First-principles data

Within r2SCAN+D3(BJ)-ATM, tetragonal Al2 Se5 [I4/m] ((001) in-plane biaxial strain of +1%, no out-of-plane cell relaxation) (remark: without LO-TO splitting) is found to have a highest-frequency Γ mode without LO–TO splitting of 418 cm⁻¹.